Computed values

Q: What does WC give for D022 vanadium trialuminide (I4/mmm, #139) (+3.6% shear strain between [100] and [001])?
A: The computed energy gap is 0.0 eV.

Q: What does rSCAN give for tetragonal Ca2AsH (P4/nmm, #129)?
A: The computed energy gap is 1.1 eV.

Q: What does hybrid DFT (HSE06) give for tetragonal AlLaBaO4 (I4mm, #107)?
A: The computed energy gap is 4.3 eV.

Q: What does WC give for orthorhombic La2NaO3H (Immm, #71)?
A: The computed energy gap is 2.2 eV.

Q: What does DFT (LDA) give for hexagonal HgCaPH (P63mc, #186)?
A: The computed energy gap is 0.6 eV.

Q: What does hybrid DFT (HSE06) give for orthorhombic Al4AgCoRu3 (Fmm2, #42)?
A: The computed energy gap is 0.0 eV.

Task: estimate the vdW-DF3-opt1 result for Ta7Ni6 (R-3m).
Answer: computed energy gap 0.0 eV

Task: estimate the HSE06+D3(BJ) result for orthorhombic WNb2TaSe8 (Pmm2, #25).
Answer: computed energy gap 0.0 eV

Task: estimate the hybrid DFT (HSE06) result for MgCdSe2 (I-42d) (on the lattice of MgHgSe2).
Answer: computed energy gap 2.5 eV

Q: What does hybrid DFT (HSE06) give for orthorhombic PdZrSi (Pnma, #62) (at 2 GPa)?
A: The computed energy gap is 0.0 eV.

Q: What does DFT (r2SCAN) give for monoclinic Ag3P11 (Cm, #8) (-1% biaxial strain in the (100) plane)?
A: The computed energy gap is 0.9 eV.

Q: What does r2SCAN+rVV10 give for rhombohedral Zn3Mg2S2Te3 (R3m, #160) (-2% uniaxial strain along [1-100])?
A: The computed energy gap is 1.0 eV.

Q: What does TASK give for monoclinic AgLi2AsSeS3 (Cm, #8) (+2.4% biaxial strain in the (100) plane, other dimensions held)?
A: The computed energy gap is 2.0 eV.

Q: What does HSE06+D3 give for thiourea (CH4N2S) (Pnma) (at 1.5 GPa)?
A: The computed energy gap is 4.4 eV.

Q: What does hybrid DFT (HSE06) give for NiAg2Mn2O6 (R3) (at 2 GPa)?
A: The computed energy gap is 2.9 eV.

Q: What does HISS give for C10H6O6 (C2/c) (at 0.5 GPa)?
A: The computed energy gap is 3.5 eV.

Q: What does r2SCAN+rVV10 give for In7GaTe3Se5 (P3m1)?
A: The computed energy gap is 0.4 eV.

Task: estimate the hybrid DFT (HSE06) result for cubic AgCu3 (Pm-3m, #221) (on the lattice of Pt3Ag).
Answer: computed energy gap 0.0 eV

Task: estimate the hybrid DFT (HSE06) result for Ba8Cu3Pd3Zn2 (P1).
Answer: computed energy gap 0.0 eV

Q: What does MGGAC give for orthorhombic SiCP2 (Pmn21, #31)?
A: The computed energy gap is 0.3 eV.

Q: What does DFT (r2SCAN) give for BaAgAl6 (P4/mmm)?
A: The computed energy gap is 0.0 eV.

Task: estimate the hybrid DFT (HSE06) result for NbMo3Co3 (P-6m2) (-2.25% uniaxial strain along [11-20], other dimensions held).
Answer: computed energy gap 0.0 eV

Task: estimate the rev-vdW-DF2 result for monoclinic ordered GeSe0.25Te0.75 (Pm, #6) (+1.6% uniaxial strain along [100], other dimensions held).
Answer: computed energy gap 0.3 eV

Q: What does hybrid DFT (HSE06) give for RbLiPbF6 (P312)?
A: The computed energy gap is 5.8 eV.

Task: estimate the r2SCAN+D3(BJ) result for trigonal Bi4InSe7 (P-3m1, #164) (+1% biaxial strain in the (0001) plane).
Answer: computed energy gap 0.0 eV

Q: What does DFT (LDA) give for CO2 (Pnma) (at 1 GPa)?
A: The computed energy gap is 6.4 eV.

Task: estimate the TM result for monoclinic HgZn2O3 (C2/m, #12).
Answer: computed energy gap 0.0 eV

Task: estimate the DFT (r2SCAN) result for cubic Al2Sc6O (Fm-3m, #225).
Answer: computed energy gap 0.0 eV

Task: estimate the HSE03 result for rhombohedral Bi2Sb2Se3Te3 (R-3m, #166) (R-3m order with 0% unlike pairs).
Answer: computed energy gap 0.4 eV

Task: estimate the r2SCAN+rVV10 result for trigonal Nb2Ni3S8 (P-3m1, #164) (remark: not the ground state).
Answer: computed energy gap 0.3 eV

Q: What does DFT (PBEsol) give for monoclinic Ru3Ba2O8 (C2/m, #12) (-1.2% biaxial strain in the (001) plane)?
A: The computed energy gap is 0.0 eV.

Q: What does r2SCAN+rVV10 give for hexagonal MoZrS2Te2 (P-6m2, #187)?
A: The computed energy gap is 0.0 eV.